Calculated properties

## Ir/Co(0001) (single adatom)
RPBE results
shortest distance to an Co atom at the transition state of the lowest-barrier hop: 2.32 angstrom
height above the topmost atom of the clean surface at the saddle point of the lowest-barrier hop: 1.82 angstrom
q_Bader at the saddle point of the easiest hop: -0.47 e
abs(m_s) of the adatom from Hirshfeld partitioning, saddle point of the lowest-barrier hop: 1.45 Bohr magnetons